DFT-HSE06 run on P₂S₆Sr₂ (P2₁/c), (0 1 0)-oriented surface, top layer S, then S, from the bulk band edges finished: electron affinity χ = 2.61 eV
DFT-r2SCAN run on O₆Sc₂Sr₃ (I4/mmm), (1 0 3)-oriented surface, top layer Sr, then 2 O, from the bulk band edges finished: electron affinity χ = 0.44 eV
DFT-r2SCAN run on A-gadolinium oxide, (101̄1)-oriented surface, top layer a half layer of O, then Gd, from the bulk band edges finished: electron affinity χ = 1.67 eV; vs expt.: Gd2O3 (Ia-3): electron affinity 2.5 eV
DFT-HSE06 run on Ag₂GeHgS₂Te₂ (C2), (1 0 0)-oriented surface, top layer Ag, then Te, from the bulk band edges finished: electron affinity χ = 4.35 eV
DFT-HSE06 run on BaSrTi2O6 (I4mm), (100) surface, ending in half a plane of O over BaSrTi2O2, from the bulk band edges finished: electron affinity χ = 3.59 eV
DFT-r2SCAN run on stannite-type CuGaS₄Zn₂, (1 0 1)-oriented surface, top layer a half layer of Cu, then S, from the bulk band edges finished: electron affinity χ = 3.80 eV
DFT-HSE06 run on As₂O₆Sr (P3̄1m), (101̄1)-oriented surface, top layer 2 O, then As, from the bulk band edges finished: electron affinity χ = 3.21 eV
DFT-r2SCAN run on Al₂S₃SeZn (P1), (0 0 1)-oriented surface, top layer a half layer of Al, then 2 S, from the bulk band edges finished: electron affinity χ = 3.69 eV
r²SCAN+U run on LaMnO₆Te (C2/c), (0 0 1)-oriented surface, top layer a half layer of La, then O, from the bulk band edges finished: electron affinity χ = 1.92 eV
r²SCAN+rVV10 run on BrNdS (P2₁/c), (1 0 1̄)-oriented surface, top layer Br, then Nd, from the bulk band edges (remark: 4f levels left out) finished: electron affinity χ = 3.23 eV
DFT-HSE06 run on BrN₃Pr₆S₄ (Pnma), (1 0 1)-oriented surface, top layer Pr, then Pr₂NS₂Br, from the bulk band edges (remark: 4f levels left out) finished: electron affinity χ = 3.15 eV
DFT-HSE06 run on CdHgTe₂ (Cm), (0 1 0)-oriented surface, top layer CdHgTe2, then CdHgTe2, from the bulk band edges finished: electron affinity χ = 4.67 eV